DFT (PBE) gives CdVO3 (No. 62) an energy of formation of -1.87 eV/atom.

r²SCAN+rVV10 gives Be11SiB2C4 (No. 59) an energy of formation of -0.17 eV/atom.

hybrid DFT (HSE06) predicts that K2CaZrSe4 (No. 15) has a calculated least direct gap of 2.44 eV.

DFT (r2SCAN) gives Mg2AlCSb (No. 123) a net moment of 0.00 μB/atom.

r²SCAN+U predicts that CaMn2PdO6 (No. 65) has a volume of 10.7 Å³/atom.

DFT (r2SCAN) gives MnFeGaGe2 (No. 156) a shear modulus of 42 GPa and a Young's modulus of 109 GPa.

r²SCAN+rVV10 predicts that vanadium(IV) chloride (VCl4) (No. 10) has a largest atomic moment of 0.96 μB, a magnetisation of 0.00 T and a lead of parallel spins over the best other order of -2 meV per magnetic atom.

r²SCAN+U gives Rb2Os2Mo6O27 (No. 2) a density of 3.86 g/cm³ and an energy above competing phases of 16 meV/atom.

r²SCAN+rVV10 predicts that lithium aluminum disulfide (LiAlS2) (No. 33) has a strongest infrared line of 449 cm⁻¹, a strength of the strongest infrared line of 385 km/mol per formula unit, a strength per volume of all the infrared lines of 22.57 km/mol per Å³, a share of the strongest infrared line in the strength of all of 22 % and a highest vibration at Γ, without the longitudinal shift of 477 cm⁻¹.

DFT (r2SCAN) gives CsTiTe2 (No. 15) an energy of formation of -1.11 eV/atom.

DFT (r2SCAN) predicts that EuPdPt2 (No. 166) has a volume of 18.8 Å³/atom.

hybrid DFT (HSE06) predicts that K4MgTe3O12 (No. 229) has a calculated least direct gap of 1.79 eV.